{"formula": "Ba3 O14 Sb4 Sr1", "sg": "Amm2, #38", "xc": "MACE-MPA-0 (machine-learned potential)", "remark": "doubtful: the cell and its end members may not have kept one structure", "alloy formation enthalpy from the Cmcm parent compounds Sr2Sb2O7 and Ba2Sb2O7 [meV per atom]": 3.721}